First-principles data

[DFT-r2SCAN] one additional Ga atom in normal-density a-SiO₂ (bond-switching model), q = 0, average of the lowest-energy sites of the cells (remark: this method missed its lab check; the glass is a bond-switching model): distance from Ga to its nearest atom = 2.83 Å
[r2SCAN+rVV10] initially bare rutile SnO₂(110) surface at HCl coverage of 1.6 nm⁻², periodic surface cell, 1.29 nm² in area (remark: sensitive to the slab's thickness): mean Bader charge (added H bonded to 1 O) = 0.63 e, mean H-O bond length (added H bonded to 1 O) = 0.972 Å
[DFT-r2SCAN] Si (elemental silicon), hydrogen at an interstitial site, most favourable atomic arrangement for each defect charge: transition level above valence band (+1/-1) = 0.55 eV, pressure coefficient of the transition level's height above the valence band (+1/-1) = -28 meV/GPa, pressure coefficient of the transition level's depth below the conduction band (+1/-1) = 10 meV/GPa
[DFT-PBEsol] HfO₂ (hafnium(IV) oxide) (Pca2₁, No. 29), migration of the copper interstitial, path: the lowest for long-range travel along one line, charge +2 (remark: not checked against measurements): migration barrier = 1.74 eV, migration volume (positive if pressure raises the barrier) = 1.8 Å³
[RPBE on rescaled rev-vdW-DF2 geometries] single Ti-for-Mo substitution 1.1 Å under the terminating Si plane of tetragonal MoSi₂(112) (remark: the same calculation in rev-vdW-DF2 missed its lab check on pure metals): substitution energy (Ti taken from solid Ti, Mo returned to solid Mo) = 0.05 eV, segregation energy (from the like site 5.0 Å deep, negative if this site is favored) = -0.42 eV
[HSE06 on r2SCAN+rVV10 geometries] Si-doped tetragonal HfO₂ (P42/nmc) with 6.25% of the cation sites substituted, epitaxially strained to the (001) plane of the polar phase at +3% biaxial strain, in its own lowest-energy orientation, single Hf₃₀Si₂O₆₄ SQS (remark: not checked against measurements; the tetragonal cell is distorted, and is tetragonal only on average): calculated band gap (counting any defect levels) = 6.06 eV
[PBEsol ΔSCF on r2SCAN+rVV10 geometries] half-monolayer (2×1) phase of O in triply coordinated sites on Mo(110), surface Mo atom (bonded to O and 10 Mo, and to 2 C of the adsorbate; 0.9 Å below the adsorbate-free surface's top heavy atom) beside intact adsorbed tricarbonyl(1,3-cyclohexadiene)ruthenium, adsorbed at a surface density of 0.89 × 10¹⁴ per cm² (remark: its lab check passed, but had no case like this; at best metastable, as a reacted form is lower): core-level Mo 3d5/2 binding energy (from the Fermi level, calibrated to one measured line) = 228.35 eV, core-level Mo 3d5/2 binding-energy shift (relative to the substrate's own line) = 0.45 eV
[harmonic transition-state theory on optB88-vdW//rev-vdW-DF2] reaction chain-C6* → CCCCC* + C* on Ni-terminated δ-Ni2Si(100) (axes b < a < c), chain-C6: a chain of bare carbon atoms (remark: the same calculation in rev-vdW-DF2 missed its lab check on barriers; the barrier may be too low, as DFT didn't follow the whole path): log10 of the forward rate constant in s⁻¹ (200 °C) = -5.0, log10 of the forward rate constant in s⁻¹ (300 °C) = -1.9, log10 of the forward rate constant in s⁻¹ (400 °C) = 0.3, log10 of the backward rate constant in s⁻¹ (300 °C, per site at unit coverages) = 7.2
[DFT-r2SCAN] O vacancy with added N near the interface of SiO2 on Si0.5Ge0.5(001) strained to Si, 0.3 angstroms inside the Si₀.₅Ge₀.₅ from interface 1 (remark: one site in one model; one charge is only metastable; the same calculation in HSE06 missed its lab check): transition level above valence band of Si0.5Ge0.5 (0/-1) = -0.35 eV
[PBE0-D3(BJ) on r2SCAN+rVV10 geometries] amorphous SiCN:H dielectric whose H atomic fraction is 21% (represented by Si₄₆N₃₂C₂₆H₂₈), reaction Si-N + H2O → Si-OH + H-N of one molecule with one Si-N bond, single typical site: bond length 1.79 Å, Si under attack with 4 N neighbors, departing N with 3 Si neighbors and angles to the bond of 115° and 124° (remark: the glass is a bond-switching model; this glass's gap and easiest reactions may be those of defects): calculated gap of the cell at Γ (before the molecule comes) = 4.65 eV, calculated gap of the cell at Γ (with the molecule beside it, before it reacts) = 4.77 eV, calculated gap of the cell at Γ (at the transition state) = 4.63 eV, calculated gap of the cell at Γ (in the product) = 4.53 eV
[LDA on r2SCAN+rVV10 geometries] unsupported 6-cation-layer ZrO₂ (1̄11) slab cleaved from the monoclinic P21/c phase, bare, doped with 1 Al for Zr and 1 interstitial H per 44 Å² cell, dopants in the outermost cation layer (remark: the same calculation in r2SCAN+rVV10 missed its lab check): segregation energy from the film's middle (negative if favorable) = -1.139 eV per Al
[r2SCAN+rVV10] amorphous TiO₂ surface bearing 4.1 OH groups per nm², reaction O-H* + MoCl5 → O-MoCl4* + HCl at a full inhibitor layer of butanethiol (bound by BuSH + OH* → C4H9S* + H2O; 2.7 per nm²), less one molecule per cell,, 1.46 nm² of surface per supercell (remark: not checked against measurements; from a constrained structure, not a true saddle; one patch of a glass that a learned potential made; the true top may be higher): transition-state energy (relative to the separated reactants) = -0.43 eV, activation barrier (from the adsorbed state) = 1.39 eV, shift of the transition-state energy by the inhibitor (inhibited less uninhibited surface, each at its best site) = 0.55 eV
[ωB97M-V/C-PCM//B3LYP-D4 with no outer waters and a literature proton hydration energy] aqueous half-reaction [MoCl4(H2O)2] + e⁻ ⇌ [MoCl4(H2O)2]⁻ (remark: the same calculation in ωB97M-V/SMD missed its lab check): standard reduction potential vs SHE = 1.25 V
[RPBE//rev-vdW-DF2] (100) intermetallic PdAl surface (P2₁3, No. 198), outer planes as cut: AlPd/AlPd/Pd/Al at depths of 0.0/1.0/2.4/2.5 Å (remark: not checked against measurements): surface energy = 1.22 J/m²
[HISS] zinc-blende SiGe (F-43m), Ni on Si's site, an ordered alloy, net spin 2 μB at charge 0 and 1 μB at charge -1 (remark: the same atoms are lower as another defect; the spin is unsure; this method missed its lab check): transition level above valence band (0/-1) = 0.43 eV, transition level below conduction band (0/-1) = 0.92 eV
[DFT-PBEsol] GaAs (gallium monoarsenide): distance from As to Ga (the 4 nearest Ga) = 2.46 Å, stretching force constant between As and Ga (the 4 nearest Ga) = 5.9 eV/Å²
[r2SCAN on r2SCAN+rVV10 geometries] Al₂O₃(0001) (α phase, clean surface), surface Al atom (bonded to 3 O, and to O of the adsorbate; 0.3 Å above the adsorbate-free surface's top heavy atom) beside intact adsorbed acetylacetone (enol), adsorbed at a surface density of 0.73 × 10¹⁴ per cm² (remark: at best metastable, as a reacted form is lower): Bader charge of Al (ground state) = 2.48 e, Bader charge of Al (with the core hole, counting its charge) = 2.96 e
[optB88-vdW on rev-vdW-DF2 geometries] bare monoclinic WO3(001), ordered monolayer of the carboxylic acid C12H24O3 (R-COOH → RCOO* + H*, R = 11-hydroxyundecyl, H* on a surface anion), 1.84 molecules per nm², 1 per cell (remark: not checked against measurements; protons moved, so the layer isn't quite the equation's product): reaction energy per molecule (from the uncoated surface and the gas, negative if favourable) = -2.55 eV
[dielectric-dependent r2SCAN hybrid on r2SCAN geometries] SiC (carborundum) (P6₃mc, No. 186), Ti on Si's site at the C core of the Frank partial of vacancy type, 4H polytype, b = 1/4[0001], line direction ⟨11-20⟩, fault plane (0001), lowest-energy core found, one defect every 12.3 Å along the line (remark: the same calculation in r2SCAN missed its lab check in Si): binding energy to the dislocation (positive if they attract, charge 0) = 1.79 eV
[PBEsol ΔSCF on r2SCAN+rVV10 geometries] uncovered, distorted (100) face of TaN in its cubic phase, surface Ta atom (bonded to 5 N, and to O of the adsorbate; 0.5 Å below the adsorbate-free surface's top heavy atom) beside reacted acetic acid (split into C2H3O (on Ta) and OH (on Ta)), adsorbed at a surface density of 0.65 × 10¹⁴ per cm² (remark: its lab check passed, but had no case like this; the thin slab distorts; the surface is metastable, as it has a lower form; the slab is probably too thin, so it may be 0.4 eV off; its calibration, in a metal, may not carry over; other products may be lower): core-level Ta 4f7/2 binding energy (from the Fermi level, calibrated to one measured line) = 24.17 eV
[r2SCAN+rVV10//rev-vdW-DF2] the reaction RhCp(CO)2* → Rh(CO)2* + (Cp)* on Rh(111) precovered with 1.9 (Cp) per nm², 1.57 nm² cell (remark: the same calculation in rev-vdW-DF2 missed its lab check on clean surfaces' barriers; DFT didn't follow the whole path; the slab's lower magnetic state isn't used): activation barrier from the adsorbed reactant = 0.83 eV, energy of the transition state relative to the gas-phase reactant = -2.83 eV
[rev-vdW-DF2//PBE0-D3(BJ)] gas-phase reaction CH3C(CH3)O → CH3CO + CH3: reaction enthalpy at 298 K = 343.4 kJ/mol
[LAK] intermetallic Zr₉Ni₁₁ (I4/m, No. 87), r2SCAN lattice parameters and atomic positions: product ρλ of resistivity and mean free path (constant mean free path, along a) = 26.3 ×10⁻¹⁶ Ω m², product ρλ of resistivity and mean free path (constant mean free path, along c) = 25.5 ×10⁻¹⁶ Ω m², product ρλ of resistivity and mean free path (constant mean free path, from the conductivity's mean over directions) = 26.1 ×10⁻¹⁶ Ω m²
[PW6B95-D3(BJ)//ωB97X-D3(BJ)] the gas-phase reaction Ru(C2H5)Cp(CO) + Si(OH)2(OSiH3)2 → RuH(OSi(OH)(OSiH3)2)(C2H5)Cp(CO), second reactant: a molecular model of a geminal silanol; surface modeled: silica (remark: not checked against measurements; a species has a lower, rearranged form): reaction enthalpy at 298 K = 24.6 kJ/mol
[r2SCAN+rVV10] bare Cu(111), reaction [C4H9S]* + Hf(NEtMe)4 → NEtMe* + [C4H9S]Hf(NEtMe)3* (Hf(NEtMe)4 = tetrakis(ethylmethylamido)hafnium) at a full inhibitor layer of butanethiol (bound by BuSH → C4H9S* + ½ H2; 6.1 per nm²), 1.48 nm² cell (remark: not checked against measurements; a higher saddle may lie on the way; a surface atom is drawn up, over an unknown barrier; an inhibitor lifts off the surface, over an unknown barrier; from a constrained structure, not a true saddle): transition-state energy (relative to the separated reactants) = 2.18 eV, activation barrier (from the adsorbed state) = 2.75 eV
[RPBE on rescaled rev-vdW-DF2 geometries] one Si atom filling a single Ti vacancy 4.0 Å beneath the Al-terminated (110) facet of Al₃Ti, off-site relaxation of Si (remark: the same calculation in rev-vdW-DF2 missed its lab check on pure metals): substitution energy (Si taken from solid Si, Ti returned to solid Ti) = 2.01 eV
[DFT-r2SCAN] amorphous InGaZnO4 of low density (4.75 g/cm³), O atom (bonded to 2 In and 2 Zn; 2.89 Å from the defect) at interstitial H (charge +1; as a hydroxyl; nearest metals In at 2.6 Å, In at 2.7 Å, Zn at 3.0 Å, Zn at 3.6 Å and Zn at 3.8 Å) (remark: such values missed their lab check; a learned potential made the glass): quadrupole coupling C_Q of ¹⁷O = 2.54 MHz, field-gradient asymmetry η = 0.30
[DFT-HSE06] O vacancy near the SiO₂/polar-Al₀.₂₅Ga₀.₇₅N interfaces, 1.0 Å into the amorphous SiO2 from interface 1, the metal face, (0001), of Al0.25Ga0.75N against SiO2, total charge 0, reaction: the O vacancy + H2 → 2 H on its cations (remark: one path at one site in one model; the reactants have a lower arrangement; not checked against measurements): forward barrier = 0.50 eV, reaction energy (final less initial state) = -0.87 eV
[DFT-HSE06] interstitial H near the interface of amorphous HfO2 on amorphous In3GaZn2O8, 3.0 Å into the amorphous In3GaZn2O8 from interface 1, bonded to 1 O at charge +1, bonded to 2 O at charge -1, Fermi level at the VBM of amorphous In3GaZn2O8, against H2 molecules (remark: one site in one model; the H stays a proton, with its electrons on the stack's own atoms; its depth differs with its charge; not checked against measurements): formation energy (charge -1) = 3.40 eV
[detailed balance with unit sticking on r2SCAN+rVV10//rev-vdW-DF2] CH₂CHCCH adsorbate on the Al/Rh-terminated RhAl(110) facet (remark: the same calculation in rev-vdW-DF2 missed its lab check on binding energies): log10 of the desorption rate constant in s⁻¹ (200 °C) = -9.1, log10 of the desorption rate constant in s⁻¹ (300 °C) = -4.2, log10 of the desorption rate constant in s⁻¹ (400 °C) = -0.8
[r2SCAN+rVV10] bare TiN(111), ending in Ti, surface Ti atom (bonded to 3 N; level with the surface's top heavy atom; one of 12 alike): bond length Ti-N = 2.06 Å
[rev-vdW-DF2//r2SCAN+rVV10] (100) surface of HfF₄, reaction Hf* + 4 F* + 4 Al(CH3)3(g) → Hf vacancy + Hf(CH3)4(g) + 4 AlF(CH3)2(g) at a top Hf atom (originally bonded to 6 F), periodic surface cell, 1.52 nm² in area (remark: r2SCAN+rVV10 missed its lab check on which materials etch): overall reaction energy per atom removed = 3.90 eV